Relaxed structures from a DFT study of interstitial O at the Sb core of the 90° Shockley partial in GaSb (F-43m)

They can include metastable forms and reference structures, such as a clean host or a free molecule. Learned potentials proposed many of the starting structures, and made any amorphous part.

The defect in the dipole's cell (Ga288OSb288, charge -3, net moment 1 μB), relaxed in r2SCAN:
577
Lattice="21.2393 -21.3152 0.0118 23.7565 21.3152 -0.032 0 0 17.3492" pbc="T T T"
Sb 22.11 -18.212 0.011
Ga 24.583 -17.307 0.013
Sb 24.483 -14.649 0.01
Ga 19.454 -13.772 0.007
Ga 26.948 -13.71 0.007
Sb 11.873 -11.123 0.009
Sb 19.434 -11.106 0.009
Sb 26.923 -11.068 0.006
Ga 21.946 -10.214 0.01
Sb 21.989 -7.554 0.016
Sb 29.44 -7.549 0.006
Ga 16.982 -6.659 0.004
Ga 24.498 -6.653 0.014
Ga 31.935 -6.693 0.016
Ga 9.308 -6.622 0.013
Sb 9.219 -3.956 0.019
Sb 17.108 -3.996 0.003
Sb 24.626 -3.997 0.023
Sb 32 -4.048 0.035
Ga 34.537 -3.393 0.049
Ga 4.16 -3.1 0.016
Ga 19.662 -3.12 0.014
Ga 27.139 -3.087 0.019
Sb 20.011 -0.472 0.016
Sb 27.439 -0.438 0.029
Ga 1.261 0.448 0.045
Ga 22.53 0.443 0.014
Ga 29.97 0.457 -0.011
Sb 22.848 3.093 0.012
Sb 30.389 3.099 0.007
Sb 15.509 3.231 0.007
Ga 32.991 3.912 -0.01
Ga 17.99 4.045 0.009
Ga 25.375 4 0.017
Sb 33.059 6.607 0.007
Sb 18.065 6.675 0.005
Sb 25.498 6.66 0.006
Ga 28.02 7.549 0.01
Ga 20.551 7.553 0.001
Sb 20.581 10.197 -0.003
Sb 28.061 10.214 -0.002
Ga 15.62 11.03 0.004
Ga 23.067 11.101 -0.008
Ga 30.578 11.104 0.001
Sb 15.607 13.656 0.016
Sb 23.035 13.754 -0.015
Sb 30.557 13.773 -0.012
Ga 18.083 14.54 -0.021
Ga 25.523 14.656 -0.015
Sb 25.426 17.311 -0.022
Ga 20.435 18.17 -0.026
Sb 3.798 -0.443 0.107
Ga 8.604 0.433 0.08
Ga 14.937 0.672 0.354
Sb 35.019 -0.86 0.806
Ga 12.652 0.666 1.351
Sb 37.726 -0.668 1.926
Sb 13.232 -3.867 2.005
Sb 11.866 3.157 2.03
Ga 13.176 -6.558 2.093
Ga 38.071 -3.283 2.14
Ga 15.861 -3.054 2.15
Ga 42.537 0.459 2.131
Ga 36.902 3.804 2.125
Ga 7.024 4.063 2.126
Ga 14.278 4.148 2.139
Sb 36.867 6.53 2.135
Ga 9.413 7.605 2.101
Sb 21.681 17.279 2.143
Ga 24.141 18.192 2.145
Sb 18.357 -18.209 2.158
Ga 20.847 -17.306 2.175
Sb 20.737 -14.65 2.173
Sb 28.186 -14.613 2.158
Ga 15.635 -13.825 2.168
Ga 23.231 -13.758 2.175
Sb 15.643 -11.129 2.166
Sb 23.2 -11.102 2.175
Sb 30.629 -11.083 2.15
Ga 33.13 -10.265 2.164
Ga 10.622 -10.175 2.182
Ga 18.166 -10.224 2.181
Ga 25.691 -10.195 2.179
Sb 33.125 -7.64 2.175
Sb 10.638 -7.473 2.175
Sb 18.213 -7.548 2.191
Sb 25.728 -7.544 2.181
Ga 35.625 -6.854 2.226
Ga 20.742 -6.667 2.187
Ga 28.225 -6.652 2.175
Sb 5.467 -3.962 2.193
Sb 20.872 -4.005 2.199
Sb 28.339 -3.999 2.183
Ga 23.402 -3.101 2.191
Ga 30.843 -3.118 2.212
Ga 7.973 -3.017 2.232
Sb 31.08 -0.463 2.193
Sb 23.694 -0.448 2.21
Ga 18.899 0.432 2.214
Ga 26.232 0.461 2.2
Sb 34.258 2.963 2.17
Sb 4.589 3.105 2.172
Sb 19.143 3.087 2.179
Sb 26.612 3.107 2.188
Ga 21.64 3.988 2.183
Ga 29.181 3.981 2.204
Sb 21.762 6.644 2.171
Sb 29.279 6.654 2.18
Sb 14.346 6.758 2.171
Ga 31.826 7.515 2.189
Ga 16.846 7.551 2.173
Ga 24.261 7.554 2.173
Sb 16.861 10.179 2.176
Sb 24.308 10.214 2.165
Sb 31.861 10.208 2.168
Ga 19.341 11.066 2.17
Ga 26.811 11.118 2.164
Sb 19.312 13.705 2.165
Sb 26.794 13.78 2.157
Ga 21.778 14.629 2.154
Ga 29.301 14.688 2.161
Sb 23.801 20.85 2.16
Sb 35.631 -4.234 2.286
Sb 16.406 -0.438 2.251
Ga 5.098 0.463 2.258
Sb 7.688 -0.352 2.421
Ga 33.578 0.393 2.59
Sb 12.667 -0.382 3.879
Ga 12.085 -2.979 4.229
Ga 38.729 0.424 4.192
Ga 10.663 4.117 4.228
Sb 22.111 -18.205 4.346
Sb 16.958 -14.669 4.335
Sb 24.474 -14.653 4.345
Ga 19.466 -13.773 4.342
Ga 26.952 -13.757 4.341
Sb 11.879 -11.125 4.343
Sb 19.443 -11.11 4.343
Sb 26.91 -11.111 4.343
Ga 14.389 -10.176 4.324
Ga 21.952 -10.219 4.345
Ga 29.392 -10.23 4.328
Sb 21.997 -7.56 4.348
Sb 29.396 -7.598 4.345
Sb 14.412 -7.478 4.302
Ga 31.891 -6.791 4.343
Ga 24.501 -6.654 4.349
Sb 39.249 -4.09 4.348
Ga 4.126 -3.108 4.347
Sb 41.292 -0.472 4.254
Ga 1.254 0.458 4.337
Sb 15.426 3.097 4.284
Sb 38.303 3.066 4.292
Sb 8.198 3.234 4.33
Ga 17.917 3.967 4.34
Ga 40.819 3.981 4.296
Sb 18.036 6.619 4.337
Sb 10.651 6.745 4.255
Sb 25.508 6.669 4.34
Ga 20.525 7.516 4.339
Ga 35.619 7.482 4.314
Ga 13.126 7.606 4.339
Ga 28.03 7.572 4.338
Sb 13.122 10.227 4.342
Sb 20.568 10.166 4.333
Sb 28.086 10.244 4.329
Ga 23.051 11.086 4.332
Ga 30.61 11.154 4.325
Sb 23.023 13.742 4.324
Sb 30.624 13.841 4.321
Ga 18.075 14.583 4.336
Ga 25.509 14.644 4.322
Sb 25.404 17.299 4.316
Ga 20.437 18.189 4.307
Ga 24.588 -17.304 4.351
Ga 16.958 -6.62 4.358
Ga 9.395 -6.502 4.353
Sb 31.92 -4.176 4.365
Sb 24.63 -4 4.351
Sb 17.047 -3.946 4.372
Sb 9.422 -3.79 4.359
Ga 34.383 -3.314 4.437
Ga 19.623 -3.099 4.364
Ga 27.14 -3.096 4.355
Sb 3.767 -0.45 4.356
Sb 19.96 -0.451 4.447
Sb 27.425 -0.448 4.37
Ga 15.151 0.423 4.401
Ga 22.499 0.444 4.4
Ga 29.958 0.395 4.418
Sb 30.429 3.047 4.372
Sb 22.854 3.093 4.352
Ga 33.062 3.854 4.379
Ga 25.38 4.004 4.353
Sb 33.084 6.567 4.364
Ga 15.63 11.023 4.353
Sb 15.622 13.643 4.378
Ga 8.797 0.669 4.695
Sb 33.914 -0.762 4.915
Ga 11.076 0.658 5.7
Sb 37.75 -0.504 6.422
Ga 42.505 0.443 6.448
Sb 11.812 3.149 6.376
Ga 9.422 7.587 6.446
Sb 18.343 -18.217 6.511
Ga 20.838 -17.317 6.517
Sb 20.73 -14.658 6.518
Sb 28.182 -14.605 6.526
Ga 15.688 -13.765 6.505
Ga 23.225 -13.768 6.518
Sb 15.67 -11.089 6.491
Sb 23.192 -11.11 6.518
Sb 30.633 -11.093 6.493
Ga 10.624 -10.181 6.512
Ga 18.19 -10.209 6.51
Ga 25.682 -10.206 6.51
Ga 33.122 -10.235 6.522
Sb 25.714 -7.556 6.52
Sb 33.118 -7.612 6.53
Sb 10.638 -7.48 6.518
Sb 18.233 -7.545 6.508
Ga 35.617 -6.81 6.549
Ga 20.758 -6.666 6.516
Ga 28.209 -6.67 6.517
Ga 13.173 -6.563 6.493
Sb 5.44 -3.992 6.503
Sb 20.887 -4.009 6.516
Sb 28.301 -4.027 6.529
Sb 13.221 -3.87 6.485
Ga 37.986 -3.17 6.486
Ga 23.418 -3.106 6.523
Ga 30.781 -3.14 6.507
Ga 7.934 -3.045 6.506
Sb 31.289 -0.556 6.484
Sb 23.741 -0.458 6.539
Ga 26.251 0.463 6.54
Sb 4.584 3.118 6.513
Sb 19.113 3.076 6.517
Sb 26.615 3.111 6.518
Ga 14.298 4.009 6.47
Ga 21.624 3.971 6.513
Ga 29.175 3.997 6.512
Ga 37.018 3.952 6.502
Ga 7.03 4.075 6.525
Sb 21.754 6.631 6.507
Sb 36.938 6.63 6.485
Sb 14.325 6.658 6.49
Sb 29.275 6.666 6.504
Ga 16.82 7.507 6.505
Ga 24.254 7.542 6.504
Ga 31.817 7.536 6.5
Sb 16.855 10.142 6.514
Sb 24.303 10.202 6.497
Sb 31.857 10.223 6.492
Ga 19.335 11.049 6.499
Ga 26.805 11.104 6.493
Sb 19.315 13.693 6.492
Sb 26.782 13.764 6.487
Ga 21.777 14.637 6.489
Ga 29.283 14.668 6.478
Sb 21.682 17.294 6.482
Ga 24.146 18.207 6.486
Sb 23.82 20.868 6.48
Sb 35.594 -4.192 6.585
Ga 15.814 -3.015 6.566
Sb 7.344 -0.429 6.614
Ga 18.662 0.437 6.608
Ga 4.864 0.457 6.562
Sb 34.5 3.02 6.555
Sb 16.06 -0.354 6.753
Ga 35.29 0.443 6.765
Sb 11.075 -0.41 8.206
Sb 14.448 -7.527 8.641
Sb 39.231 -4.099 8.635
Ga 11.718 -3.005 8.554
Ga 30.009 0.43 8.63
Ga 38.872 0.383 8.628
Ga 10.678 4.096 8.565
Sb 10.642 6.724 8.615
Ga 18.069 14.577 8.646
Ga 20.424 18.178 8.649
Sb 22.105 -18.21 8.692
Ga 24.579 -17.308 8.691
Sb 16.958 -14.66 8.682
Sb 24.479 -14.651 8.688
Ga 19.465 -13.765 8.689
Ga 26.945 -13.712 8.683
Sb 11.879 -11.114 8.686
Sb 19.439 -11.1 8.687
Sb 26.919 -11.071 8.682
Ga 14.402 -10.208 8.666
Ga 21.949 -10.212 8.688
Ga 29.41 -10.194 8.661
Sb 21.989 -7.553 8.694
Sb 29.435 -7.554 8.681
Ga 16.987 -6.655 8.682
Ga 24.497 -6.655 8.693
Ga 31.928 -6.687 8.699
Ga 9.31 -6.62 8.685
Sb 9.221 -3.955 8.692
Sb 17.112 -3.993 8.68
Sb 24.619 -3.999 8.702
Sb 31.971 -4.049 8.69
Ga 4.163 -3.096 8.689
Ga 19.666 -3.118 8.692
Ga 27.129 -3.091 8.698
Sb 20.013 -0.471 8.696
Sb 41.384 -0.477 8.65
Sb 27.451 -0.448 8.696
Ga 1.247 0.45 8.719
Ga 22.534 0.44 8.696
Sb 38.321 3.027 8.667
Sb 8.261 3.114 8.663
Sb 22.846 3.09 8.684
Sb 30.436 3.079 8.662
Sb 15.507 3.23 8.681
Ga 33.051 3.893 8.671
Ga 17.989 4.042 8.684
Ga 25.37 3.998 8.68
Ga 40.812 3.987 8.665
Sb 33.081 6.597 8.651
Sb 18.065 6.672 8.68
Sb 25.495 6.66 8.674
Ga 20.552 7.548 8.674
Ga 35.619 7.496 8.657
Ga 13.126 7.572 8.655
Ga 28.015 7.553 8.67
Sb 13.123 10.2 8.666
Sb 20.585 10.191 8.667
Sb 28.06 10.217 8.664
Ga 15.625 11.019 8.678
Ga 23.067 11.103 8.664
Ga 30.574 11.118 8.653
Sb 15.612 13.642 8.694
Sb 23.038 13.756 8.657
Sb 30.556 13.783 8.652
Ga 25.525 14.659 8.657
Sb 25.431 17.314 8.651
Ga 34.476 -3.271 8.786
Sb 3.789 -0.442 8.78
Ga 8.604 0.435 8.755
Ga 14.939 0.671 9.029
Sb 34.933 -0.681 9.127
Ga 12.653 0.664 10.024
Sb 13.233 -3.864 10.68
Sb 37.554 -0.646 10.677
Sb 11.867 3.155 10.704
Sb 28.185 -14.612 10.834
Sb 15.645 -11.126 10.845
Sb 30.627 -11.081 10.828
Ga 33.122 -10.253 10.847
Sb 10.639 -7.468 10.849
Ga 13.177 -6.554 10.769
Ga 38.016 -3.251 10.81
Ga 15.862 -3.053 10.826
Ga 42.523 0.447 10.835
Sb 4.589 3.105 10.848
Sb 26.61 3.107 10.844
Ga 36.893 3.802 10.835
Ga 29.172 3.985 10.831
Ga 7.023 4.064 10.802
Ga 14.278 4.146 10.814
Sb 36.871 6.531 10.822
Sb 21.764 6.642 10.844
Sb 29.276 6.662 10.833
Sb 14.347 6.756 10.846
Ga 16.848 7.546 10.849
Ga 9.411 7.607 10.779
Ga 24.262 7.554 10.844
Ga 31.811 7.556 10.807
Sb 16.864 10.173 10.85
Sb 24.309 10.214 10.836
Sb 31.854 10.237 10.814
Ga 19.342 11.066 10.831
Ga 26.812 11.118 10.833
Sb 19.312 13.705 10.817
Sb 26.795 13.78 10.829
Ga 21.778 14.628 10.824
Ga 29.301 14.687 10.832
Sb 21.683 17.276 10.809
Ga 24.142 18.193 10.814
Sb 23.793 20.85 10.836
Sb 18.358 -18.217 10.861
Ga 20.846 -17.307 10.862
Sb 20.737 -14.651 10.856
Ga 15.635 -13.821 10.852
Ga 23.23 -13.758 10.854
Sb 23.201 -11.101 10.853
Ga 10.623 -10.168 10.855
Ga 18.167 -10.222 10.859
Ga 25.692 -10.192 10.856
Sb 33.118 -7.628 10.859
Sb 18.214 -7.546 10.869
Sb 25.732 -7.541 10.859
Ga 35.619 -6.852 10.887
Ga 20.744 -6.666 10.866
Ga 28.229 -6.645 10.851
Sb 35.606 -4.25 10.937
Sb 5.468 -3.963 10.866
Sb 20.875 -4.003 10.879
Sb 28.341 -3.994 10.861
Ga 23.407 -3.099 10.874
Ga 30.844 -3.109 10.874
Ga 7.973 -3.018 10.906
Sb 31.099 -0.459 10.86
Sb 16.406 -0.437 10.927
Sb 23.706 -0.448 10.891
Ga 18.899 0.432 10.892
Ga 5.097 0.463 10.93
Ga 26.254 0.456 10.873
Sb 34.234 3.01 10.878
Sb 19.143 3.088 10.854
Ga 21.64 3.987 10.856
Sb 7.687 -0.353 11.094
Ga 33.588 0.399 11.088
Sb 12.666 -0.382 12.553
Ga 12.083 -2.978 12.904
Ga 10.664 4.115 12.902
Sb 10.652 6.743 12.929
Sb 22.12 -18.206 13.026
Ga 24.594 -17.298 13.028
Sb 16.939 -14.696 13.016
Sb 24.482 -14.645 13.022
Ga 19.449 -13.786 13.022
Ga 26.96 -13.742 13.017
Sb 11.878 -11.117 13.019
Sb 19.438 -11.119 13.02
Sb 26.927 -11.091 13.019
Ga 14.387 -10.172 13.001
Ga 21.949 -10.221 13.022
Ga 29.41 -10.194 13.004
Sb 22.001 -7.56 13.025
Sb 29.434 -7.552 13.019
Sb 14.411 -7.476 12.978
Ga 31.927 -6.696 13.024
Ga 16.957 -6.619 13.034
Ga 24.507 -6.647 13.027
Ga 9.393 -6.501 13.028
Sb 31.996 -4.059 13.039
Sb 39.262 -4.117 12.976
Sb 24.647 -3.992 13.033
Sb 17.047 -3.946 13.049
Sb 9.42 -3.79 13.034
Ga 4.126 -3.113 13.022
Ga 19.621 -3.098 13.041
Ga 27.162 -3.081 13.038
Sb 3.769 -0.454 13.028
Sb 41.289 -0.491 12.959
Sb 27.474 -0.431 13.047
Ga 38.689 0.289 12.985
Ga 1.258 0.455 13.008
Sb 38.263 2.967 12.989
Sb 15.428 3.096 12.958
Sb 22.856 3.095 13.024
Sb 30.397 3.11 13.02
Sb 8.199 3.232 13.004
Ga 40.764 3.947 12.986
Ga 17.919 3.969 13.016
Ga 25.383 4.005 13.016
Ga 32.965 4.029 12.99
Sb 18.038 6.62 13.015
Sb 25.51 6.67 13.01
Sb 33.047 6.686 12.993
Ga 20.527 7.518 13.011
Ga 35.614 7.493 12.99
Ga 13.126 7.606 13.013
Ga 28.033 7.572 13.002
Sb 13.123 10.226 13.015
Sb 20.568 10.168 13
Sb 28.086 10.244 13
Ga 15.631 11.022 13.024
Ga 23.053 11.084 13.004
Ga 30.61 11.152 12.995
Sb 15.621 13.639 13.038
Sb 23.023 13.739 12.995
Sb 30.624 13.84 12.994
Ga 18.078 14.569 12.987
Ga 25.509 14.641 12.995
Sb 25.402 17.296 12.988
Ga 20.443 18.181 12.972
Ga 34.461 -3.172 13.071
Sb 34.968 -0.596 13.076
Sb 19.96 -0.45 13.124
Ga 15.149 0.423 13.076
Ga 22.5 0.445 13.075
Ga 30.015 0.456 13.077
Ga 8.796 0.668 13.369
Ga 11.075 0.657 14.375
Ga 38.111 -3.181 15.147
Sb 37.504 -0.639 15.141
Ga 42.534 0.426 15.119
Sb 11.813 3.147 15.051
Sb 34.232 3.113 15.122
Ga 36.883 3.825 15.145
Ga 14.299 4.007 15.144
Ga 9.424 7.589 15.118
Sb 18.341 -18.234 15.18
Ga 20.832 -17.32 15.19
Sb 20.731 -14.659 15.191
Sb 28.185 -14.603 15.2
Ga 15.634 -13.812 15.174
Ga 23.227 -13.762 15.192
Sb 15.647 -11.122 15.164
Sb 23.199 -11.102 15.192
Sb 30.636 -11.089 15.164
Ga 10.62 -10.178 15.188
Ga 18.171 -10.229 15.184
Ga 25.692 -10.191 15.184
Ga 33.121 -10.229 15.19
Sb 18.225 -7.559 15.182
Sb 33.124 -7.604 15.195
Sb 10.635 -7.479 15.194
Sb 25.735 -7.537 15.195
Ga 35.618 -6.802 15.207
Ga 20.751 -6.673 15.19
Ga 13.17 -6.563 15.168
Ga 28.234 -6.636 15.19
Sb 35.679 -4.189 15.183
Sb 5.439 -3.999 15.18
Sb 20.886 -4.014 15.19
Sb 28.358 -3.984 15.209
Sb 13.219 -3.87 15.16
Ga 23.417 -3.106 15.196
Ga 30.863 -3.085 15.204
Ga 7.932 -3.048 15.181
Ga 15.811 -3.014 15.24
Sb 23.746 -0.457 15.21
Sb 31.259 -0.453 15.236
Ga 4.865 0.456 15.234
Ga 26.26 0.467 15.204
Ga 33.837 0.473 15.175
Sb 4.589 3.118 15.187
Sb 19.117 3.078 15.193
Sb 26.602 3.117 15.193
Ga 21.629 3.976 15.188
Ga 29.152 4.012 15.186
Ga 7.033 4.076 15.199
Sb 36.877 6.546 15.156
Sb 21.756 6.637 15.183
Sb 14.327 6.656 15.162
Sb 29.267 6.678 15.181
Ga 16.82 7.511 15.181
Ga 24.26 7.541 15.18
Ga 31.807 7.552 15.188
Sb 16.853 10.147 15.189
Sb 24.304 10.201 15.173
Sb 31.851 10.233 15.175
Ga 19.336 11.046 15.169
Ga 26.808 11.1 15.171
Sb 19.314 13.685 15.155
Sb 26.781 13.76 15.163
Ga 21.776 14.63 15.163
Ga 29.285 14.658 15.158
Sb 21.681 17.282 15.151
Ga 24.144 18.2 15.158
Sb 23.841 20.863 15.158
Sb 7.344 -0.432 15.289
Ga 18.658 0.439 15.281
Sb 16.056 -0.353 15.428
O 34.654 0.509 16.828
Sb 11.075 -0.411 16.881
Ga 38.883 0.367 17.126
Ga 11.716 -3.006 17.229
Ga 10.678 4.095 17.238
Sb 16.943 -14.674 17.345
Ga 14.394 -10.216 17.336
Ga 29.414 -10.192 17.333
Sb 14.444 -7.532 17.313
Sb 39.262 -4.152 17.313
Sb 41.397 -0.486 17.309
Sb 38.284 2.994 17.301
Sb 8.262 3.113 17.337
Ga 40.779 3.973 17.31
Sb 10.643 6.723 17.286
Ga 35.602 7.486 17.322
Ga 13.127 7.568 17.325
Sb 13.124 10.196 17.331
